Simulation summary

HSE06@PBE predicts that ordered Ge0.5Si0.5O2 (P-6m2) has a theoretical energy gap of 5.9 eV.